Compound	System	Method	Remark	(+2/+1) charge transition level above the a-Si3N4 VBM [eV]
O vacancy near the interface of SiO2 on Si3N4 (model 2)	distance to interface 1 = 4.2 Å, in a-SiO2, Si coordination number 2	HISS	one site in one model; a metastable level in HSE06; the same calculation in HSE06 missed its lab check	1.62